compound; system; functional; remark; O 1s XPS binding energy shift (initial-state approximation) referenced to the mean of all O sites in the defect-free film [eV]; initial-state ΔBE(O 1s) vs. the same atom without the defect [eV]
low-density non-crystalline InGaZnO₄ (mass density 5.53 g/cm³); "O atom (bonded to 1 In, 1 Ga and 1 Zn; 2.62 Å from the defect) at an O vacancy holding two H (charge 0; as two H on metals; the missing O was bonded to 2 In, 1 Ga and 1 Zn; nearest metals Ga at 1.7 Å, Zn at 2.1 Å, In at 2.5 Å, In at 2.8 Å and Ga at 2.9 Å)"; DFT-r2SCAN; "not checked against measurements; a learned potential made the glass; with the core hole its sign may differ"; -0.38; -0.23